DFT results

PBEsol run on Ca2O4Pt (Cmmm, no. 65) finished: conduction-band effective mass = 1.23 m₀